Simulation summary

aqueous cleavage of the Si-Si bond of Si(OH)3-SiH2CH3 (a cluster model of carbon-doped silicon) by HF, with 3 extra explicit water molecules and 1 M etchant, via an associative route; r2SCAN-D4/SMD//B3LYP-D4 (remark: this method missed its lab check; the change with temperature is unreliable); common logarithm of the transition-state theory (TST) rate per bond per second in 1 molar etchant at 80 °C: -3.0
acidic In–N hydrolysis (cluster: InF2(H2O)-NHIn(OH)2(H2O), model for: InN, etchant: aq. H3O⁺), hydrolytic pathway, 1 M etchant, 3 added explicit waters; ωB97M-V/C-PCM//B3LYP-D4 (remark: this method missed its lab check; the change with temperature is unreliable; the metal has fewer neighbors than in many solids, so may react far more easily than its film; the metal may hold too few waters; ωB97M-V's barriers on metals are below measured ones; forms with a further bridge, which can be much lower, were left out); common logarithm of the transition-state theory (TST) rate per bond per second in 1 molar etchant at 80 °C: 2.5; common logarithm of the transition-state theory (TST) rate per bond per second in 1 molar etchant at 160 °C: 4.6
the aqueous cleavage of the Sn-O bond of Sn(OH)3-OIn(OH)2(H2O) (a cluster model of an oxide of In, Ga, Zn or Sn, such as IGZO or ITO) by HF, 3 further explicit waters, etchant at 1 mol/L, a path on which the metal first binds the new group; ωB97M-V/C-PCM//B3LYP-D4 (remark: this method missed its lab check; the change with temperature is unreliable; the metal has fewer neighbors than in many solids, so may react far more easily than its film; the metal may hold too few waters; ωB97M-V's barriers on metals are below measured ones; forms with a further bridge, which can be much lower, were left out); common logarithm of the transition-state theory (TST) rate per bond per second in 1 molar etchant at 80 °C: 6.2
the aqueous cleavage of the Hf-N bond of Hf(NH2)3-NHHf(NH2)3 (a cluster model of a nitrogen-rich nitride of Hf) by HF2⁻, 3 further explicit waters, etchant at 1 mol/L, a path on which the metal first binds the new group; r2SCAN-D4/SMD//B3LYP-D4 (remark: this method missed its lab check; the change with temperature is unreliable; the metal has fewer neighbors than in many solids, so may react far more easily than its film; the metal may hold too few waters; ωB97M-V's barriers on metals are below measured ones; forms with a further bridge, which can be much lower, were left out); common logarithm of the transition-state theory (TST) rate per bond per second in 1 molar etchant at 80 °C: 6.6
reaction in which HF, acting with the H3O⁺ cation, splits the Ti–O bond of TiF3–OSi(OH)3 (a cluster model of titanium silicate) in water, 3 extra explicit H2O, [preassociated etchant] = 1 M, via initial coordination of the entering group to the metal; LC-ωPBE-D3(BJ)/SMD//B3LYP-D4 (remark: this method missed its lab check; the change with temperature is unreliable; the metal has fewer neighbors than in many solids, so may react far more easily than its film; the metal may hold too few waters; ωB97M-V's barriers on metals are below measured ones; forms with a further bridge, which can be much lower, were left out); log10(k_Eyring/s⁻¹) per bond at 80 °C with 1 mol/L pre-associated etchant: 7.9
the aqueous cleavage of the Si-Si bond of Si(SiH3)3-SiH3 (a cluster model of silicon) by acid hydrolysis with H3O⁺, 3 further explicit waters, etchant at 1 mol/L, dissociative path; ωB97M-V/C-PCM//B3LYP-D4 (remark: this method missed its lab check; the change with temperature is unreliable; probably too high, as the hydronium must stay beside the bond); common logarithm of the transition-state theory (TST) rate per bond per second in 1 molar etchant at 80 °C: -19.3; common logarithm of the transition-state theory (TST) rate per bond per second in 1 molar etchant at 160 °C: -14.9
Ge–Si bond cleavage in GeH2F-SiH3 (a cluster model of SiGe) by OH⁻ in aqueous solution, with 3 extra explicit water molecules and 1 M etchant, via an associative route; DLPNO-CCSD(T)/CBS//B3LYP-D4 plus ωB97M-V/SMD solvation (remark: this method missed its lab check; the change with temperature is unreliable; ωB97M-V's barriers for Ge and SiGe are far above those from measured etch rates); common logarithm of the transition-state theory (TST) rate per bond per second in 1 molar etchant at 80 °C: -3.3
aqueous oxidation of the Ge-Ge bond of GeH3-GeH3 (a cluster model of germanium) by H2O2 with NH3, 3 extra explicit H2O, preassociated etchant at 1 mol/L, concerted oxidation; r2SCAN-D4/SMD//B3LYP-D4 (remark: this method missed its lab check; the change with temperature is unreliable; ωB97M-V's barriers for Ge and SiGe are far above those from measured etch rates); log10(k_Eyring/s⁻¹) per bond at 80 °C with 1 mol/L pre-associated etchant: -3.9
hydrolytic cleavage of the silicon–oxygen bond of the SiO2 model compound SiF3-OSi(OH)F2 facilitated by aqueous H3PO4, with 3 extra explicit water molecules and 1 M etchant, via an associative route; r2SCAN-D4/SMD//B3LYP-D4 (remark: this method missed its lab check; the change with temperature is unreliable; a lower path may exist); common logarithm of the transition-state theory (TST) rate per bond per second in 1 molar etchant at 80 °C: 5.4; common logarithm of the transition-state theory (TST) rate per bond per second in 1 molar etchant at 160 °C: 5.6
the aqueous cleavage of the Ge-Ge bond of Ge(GeH3)(OH)2-GeH3 (a cluster model of germanium) by water, no further explicit waters, etchant at 1 mol/L, direct path with no adduct; ωB97M-V/C-PCM//B3LYP-D4 (remark: this method missed its lab check; the change with temperature is unreliable; ωB97M-V's barriers for Ge and SiGe are far above those from measured etch rates); log₁₀(k_TST/s⁻¹) per bond (pure H₂O, 80 °C): -12.5; log₁₀(k_TST/s⁻¹) per bond (pure H₂O, 160 °C): -8.6
Nb–N bond scission in NbO(OH)2-NHNbO(OH)2 (oxidized Nb nitride surface cluster) by aqueous H2O2 with retention of the O–O bond, plus 3 explicit H2O, etchant conc. 1 M, route beginning with attachment of the incoming group to the metal; ωB97M-V/C-PCM//B3LYP-D4 (remark: this method missed its lab check; the change with temperature is unreliable; the metal has fewer neighbors than in many solids, so may react far more easily than its film; the metal may hold too few waters; ωB97M-V's barriers on metals are below measured ones; forms with a further bridge, which can be much lower, were left out); common logarithm of the transition-state theory (TST) rate per bond per second in 1 molar etchant at 80 °C: 12.1
the aqueous cleavage of the Si-Si bond of SiF3-Si(OH)3 (a cluster model of silicon) by HF, 3 further explicit waters, etchant at 1 mol/L, associative path; PBE0-D3(BJ)/SMD//B3LYP-D4 (remark: this method missed its lab check; the change with temperature is unreliable); common logarithm of the transition-state theory (TST) rate per bond per second in 1 molar etchant at 80 °C: -3.6
aqueous-phase reaction of F⁻ with the titanium silicate model cluster SiF3–OTi(OH)3 that breaks the Si–O bond, with 3 extra explicit water molecules and 1 M etchant, via an associative route; ωB97M-V/C-PCM//B3LYP-D4 (remark: this method missed its lab check; the change with temperature is unreliable; the metal has fewer neighbors than in many solids, so may react far more easily than its film; the metal may hold too few waters; forms with a further bridge, which can be much lower, were left out); common logarithm of the transition-state theory (TST) rate per bond per second in 1 molar etchant at 80 °C: 5.4
reaction of H3PO4 with YCl2(H2O)–OY(OH)2(H2O) (model compound for Y2O3) that cleaves the Y–O linkage in aqueous solution, plus 3 explicit H2O, etchant conc. 1 M, route beginning with attachment of the incoming group to the metal; ωB97M-V/SMD//B3LYP-D4 (remark: this method missed its lab check; the change with temperature is unreliable; the metal has fewer neighbors than in many solids, so may react far more easily than its film; the metal may hold too few waters; ωB97M-V's barriers on metals are below measured ones; forms with a further bridge, which can be much lower, were left out); common logarithm of the transition-state theory (TST) rate per bond per second in 1 molar etchant at 80 °C: 5.3; common logarithm of the transition-state theory (TST) rate per bond per second in 1 molar etchant at 160 °C: 6.5
aqueous oxidation of the Si-As bond of SiH2(OH)-AsH2 (a cluster model of arsenic-doped silicon) by H2O2 with HCl, multi-step oxidation pathway, 3 extra explicit waters, 1 mol L⁻¹ pre-associated etchant; ωB97M-V/C-PCM//B3LYP-D4 (remark: this method missed its lab check; the change with temperature is unreliable); log10(k_Eyring/s⁻¹) per bond at 80 °C with 1 mol/L pre-associated etchant: -0.9
HF attack on Si(OH)3-OH in water with cleavage of the Si-O bond, with 4 extra explicit water molecules and 1 M etchant, via an associative route; PBE0-D3(BJ)/SMD//B3LYP-D4 (remark: this method missed its lab check; the change with temperature is unreliable); common logarithm of the transition-state theory (TST) rate per bond per second in 1 molar etchant at 80 °C: 2.2
the aqueous cleavage of the Si-O bond of Si(CH3)(OH)2-OSi(OH)3 (a cluster model of a low-k organosilicate) by H3PO4 with H3O⁺, 3 further explicit waters, etchant at 1 mol/L, its parts already together, associative path; r2SCAN-D4/SMD//B3LYP-D4 (remark: this method missed its lab check; the change with temperature is unreliable); log10(k_Eyring/s⁻¹) per bond at 80 °C with 1 mol/L pre-associated etchant: -0.8; log10(k_Eyring/s⁻¹) per bond at 160 °C with 1 mol/L pre-associated etchant: -0.3
reaction of H3PO4 with SiH(GeH3)2–OH (model compound for SiGe) that cleaves the Si–O linkage in aqueous solution, 3 additional explicit water molecules, 1 M etchant, direct pathway without adduct formation; LC-ωPBE-D3(BJ)/SMD//B3LYP-D4 (remark: this method missed its lab check; the change with temperature is unreliable); common logarithm of the transition-state theory (TST) rate per bond per second in 1 molar etchant at 80 °C: 3.4; common logarithm of the transition-state theory (TST) rate per bond per second in 1 molar etchant at 160 °C: 3.4
the aqueous cleavage of the Sn-O bond of Sn(OH)3-OIn(OH)2(H2O) (a cluster model of an oxide of In, Ga, Zn or Sn, such as IGZO or ITO) by acid hydrolysis with H3O⁺, 3 further explicit waters, etchant at 1 mol/L, hydrolysis; PBE0-D3(BJ)/SMD//B3LYP-D4 (remark: this method missed its lab check; the change with temperature is unreliable; the metal has fewer neighbors than in many solids, so may react far more easily than its film; the metal may hold too few waters; ωB97M-V's barriers on metals are below measured ones; forms with a further bridge, which can be much lower, were left out); common logarithm of the transition-state theory (TST) rate per bond per second in 1 molar etchant at 80 °C: 5.5; common logarithm of the transition-state theory (TST) rate per bond per second in 1 molar etchant at 160 °C: 6.7
Ge-Ge bond oxidation by ClO⁻ in water (Ge cluster model Ge(OH)3-GeH3), one-step oxidation pathway at c_etchant = 1 M, model with 3 additional explicit H₂O; r2SCAN-D4/SMD//B3LYP-D4 (remark: this method missed its lab check; the change with temperature is unreliable; only the oxidant's O transfer was searched, and its Cl transfer may be much faster; ωB97M-V's barriers for Ge and SiGe are far above those from measured etch rates); common logarithm of the transition-state theory (TST) rate per bond per second in 1 molar etchant at 80 °C: 5.7
reaction of H3PO4 with SiH2(GeH3)–OH (model compound for SiGe) that cleaves the Si–O linkage in aqueous solution, 3 additional explicit water molecules, 1 M etchant, direct pathway without adduct formation; LC-ωPBE-D3(BJ)/SMD//B3LYP-D4 (remark: this method missed its lab check; the change with temperature is unreliable); common logarithm of the transition-state theory (TST) rate per bond per second in 1 molar etchant at 80 °C: 1.8; common logarithm of the transition-state theory (TST) rate per bond per second in 1 molar etchant at 160 °C: 2.0
Ge–Ge bond oxidation in Ge(GeH3)2(OH)-GeH3 (a germanium cluster model) by H2SO5 in aqueous solution, 3 extra explicit H2O, preassociated etchant at 1 mol/L, concerted oxidation; PBE0-D3(BJ)/SMD//B3LYP-D4 (remark: this method missed its lab check; the change with temperature is unreliable; B3LYP-D4 and ωB97M-V disagree, so the saddle may be misplaced; ωB97M-V's barriers for Ge and SiGe are far above those from measured etch rates); log10(k_Eyring/s⁻¹) per bond at 80 °C with 1 mol/L pre-associated etchant: -1.1; log10(k_Eyring/s⁻¹) per bond at 130 °C with 1 mol/L pre-associated etchant: -0.6
the aqueous cleavage of the Si-Br bond of Si(SiH3)3-Br (a cluster model of silicon after a halogen's etch) by water, 1 further explicit water, in pure water, associative path; PBE0-D3(BJ)/SMD//B3LYP-D4 (remark: this method missed its lab check; the change with temperature is unreliable; rough, as its top isn't a saddle); log₁₀(k_TST/s⁻¹) per bond (pure H₂O, 80 °C): 1.3; log₁₀(k_TST/s⁻¹) per bond (pure H₂O, 160 °C): 2.1
wet chemical oxidation of the In-As bond in InAs (cluster model In(OH)2(H2O)-AsH2) by aqueous Br2, stepwise oxidation mechanism, 3 additional explicit waters, etchant concentration 1 mol/L; ωB97M-V/C-PCM//B3LYP-D4 (remark: this method missed its lab check; the change with temperature is unreliable; rough, as its top isn't a saddle; the metal has fewer neighbors than in many solids, so may react far more easily than its film; the metal may hold too few waters; ωB97M-V's barriers on metals are below measured ones); common logarithm of the transition-state theory (TST) rate per bond per second in 1 molar etchant at 80 °C: 12.6